DFT results

r²SCAN+rVV10 predicts that arsenic-site boron (B_As) in alpha-arsenic triselenide (occupying 4e with 3 Se neighbours at an average 2.42 Å) has a nearest-neighbour B–Se distance, charge state 0 of 1.96 Å and a B displacement from the ideal lattice site, charge state 0 of 0.98 Å.

r²SCAN+rVV10 gives interstitial B in GeAsSe (space group Pnna) (remark: the guest may have taken a host atom's site) a nearest-neighbour B–Se distance, charge state +1 of 2.06 Å.